H-passivated Si(100)-2×1 surface made up of H–Si–Si–H dimers, band of the antisymmetric deformation of CH3 bonded to O (6 modes per cell) at the reacting site after the step Si-H* + Hf(OMe)4 → Si-Hf(OMe)3* + MeOH, 1.2 nm² cell by r²SCAN+rVV10 (remark: the product may have lower forms) → harmonic vibrational frequency (intensity-weighted average) 1482 cm-1, vibrational wavenumber in the harmonic approximation with hydrogen exchanged for deuterium 1068 cm-1